Simulation summary

- NbWMo2Se8 (space group Cm), point defect W(Mo)^× (site 2 of 2), relative to the pure elements, supercell of 24 atoms: optB88-vdW (remark: doubtful: it includes the strain energy of another functional's geometry) formation enthalpy 0.35 eV
- PbGe2Br6 (space group C2/m), 2D sheet, 3 ML: r²SCAN CBM depth below vacuum 4.14 eV
- InGaSeTe (space group P63mc), 2D sheet, 3 ML: LDA (remark: doubtful) CBM depth below vacuum 5.20 eV
- Ta5W4Pt (space group P4/mmm), (110) slab, slab thickness = 9.1 Å: r2SCAN+SOC DOS within ~0.2 eV of EF 0.682 states/eV per atom
- GdPdSb, slab cut parallel to the (10-10) plane, slab thickness of about 8 Å: PBEsol+U+SOC DOS within ~0.2 eV of EF 0.302 states/eV per atom, maximum atom-resolved spin moment 6.888 Bohr magnetons, max. abs. orbital moment on a single atom 0.006 Bohr magnetons
- ZrTi5C6 (space group C2/m): r2SCAN+SOC (remark: doubtful: it includes the strain energy of another functional's geometry) heat of formation -1.00 eV atom⁻¹
- W2S3Te (space group C2/m), 2D sheet, 2 ML: r2SCAN+D3(BJ) effective mass of electrons 0.44 m₀
- Pt3Cu (space group R-3m): optPBE-vdW (remark: doubtful: it includes the strain energy of another functional's geometry) heat of formation -0.06 eV atom⁻¹
- Rh2In2Sn (space group P4/mbm): r²SCAN DOS within ~0.2 eV of EF 0.433 states/eV per atom
- CrZrTaC3 (space group Imm2), (010) slab, slab thickness = 8.9 Å: HSE06 net spin moment 0.44 μ_B/atom
- NaCuF3 (space group Pnma), (100) slab, slab thickness = 8.3 Å: r2SCAN+D3(BJ) ionization energy 6.82 eV
- MgScIrNi (space group F-43m): HSE06 calculated VBM–CBM gap 0.00 eV